vdW-DF2 gives AuTe2Cl [Cm, monoclinic] a density of states within about 0.2 eV of the Fermi energy of 0.061 states/eV per atom.
r²SCAN predicts that O3-cobalt dioxide has a density of states within about 0.2 eV of the Fermi energy of 0.650 states/eV per atom, a mean magnitude of the group velocity on the Fermi surface of 1.771 10⁵ m/s, a spin polarization near the Fermi level of -98.36 % and a maximum atom-resolved spin moment of 0.697 μB.
HISS gives the (010) surface of Sr5CaZn6 [Cmmm] (8.0 Å film) a density of states within about 0.2 eV of the Fermi energy of 0.743 states/eV per atom.
PBEsol predicts that WPd2 [Immm, orthorhombic] has a density of states within about 0.2 eV of the Fermi energy of 0.572 states/eV per atom, a mean magnitude of the group velocity on the Fermi surface of 4.978 10⁵ m/s, a G_Hill of 122.3 GPa, a VRH Young's modulus of 318.9 GPa, a Voigt-Reuss-Hill Poisson ratio ν_VRH of 0.304 and a polycrystalline longitudinal elastic wave velocity vl of 5.373 km s⁻¹.
rev-vdW-DF2 predicts that the (110) surface of V3Mo [Cmcm, orthorhombic] (film thickness 4.9 Å) has a density of states within about 0.2 eV of the Fermi energy of 1.074 states/eV per atom.
HSE06 predicts that the (100) surface of PtNi8 [I4/mmm, tetragonal] (film thickness 15.0 Å) (remark: doubtful: the cells may be in different spin or electronic states, so their differences needn't come from the stated change) has a density of states within about 0.2 eV of the Fermi energy of 0.207 states/eV per atom, a spin polarization near the Fermi level of -3.10 % and a maximum atom-resolved spin moment of 1.191 μB.
r²SCAN predicts that the (100) surface of ZrAg2 [I4/mmm, tetragonal] (film thickness 3.5 Å) has a density of states within about 0.2 eV of the Fermi energy of 0.621 states/eV per atom.
r²SCAN+rVV10 predicts that the (001) surface of PtNiZn3 [C2/c] (8.6 Å film) has a density of states within about 0.2 eV of the Fermi energy of 0.377 states/eV per atom.
LDA predicts that the (11-20) surface of Ni2SnSb [P-6m2] (7.8 Å film) has a density of states within about 0.2 eV of the Fermi energy of 0.756 states/eV per atom.
optPBE-vdW predicts that TaPd5Al4 [P4/mmm] has a density of states within about 0.2 eV of the Fermi energy of 0.439 states/eV per atom.
HISS gives a (110) film of MgScRhPd (about 11 Å thick, with Cd for the outermost Mg) a density of states within about 0.2 eV of the Fermi energy of 0.267 states/eV per atom.
optB88-vdW gives the (0001) surface of D019 MoIr3 (film thickness 6.6 Å) a density of states within about 0.2 eV of the Fermi energy of 0.707 states/eV per atom.
r²SCAN+rVV10 gives the (100) surface of VCr5 [Cmmm, orthorhombic] (film thickness 12.0 Å) a density of states within about 0.2 eV of the Fermi energy of 0.734 states/eV per atom.
r²SCAN+rVV10 predicts that the (010) surface of Co2Pt2NiAl [C2/m, monoclinic] (film thickness 3.7 Å) has a density of states within about 0.2 eV of the Fermi energy of 0.869 states/eV per atom, a spin polarization near the Fermi level of -62.15 % and a maximum atom-resolved spin moment of 2.067 μB.
MS-B86bl predicts that the (100) surface of Sc2Ru3Al [Cmmm, orthorhombic] (film thickness 10.8 Å) has a density of states within about 0.2 eV of the Fermi energy of 0.924 states/eV per atom.
PBEsol predicts that the (110) surface of Ti5Ni3 [P4/mmm, tetragonal] (film thickness 6.3 Å) has a density of states within about 0.2 eV of the Fermi energy of 1.543 states/eV per atom.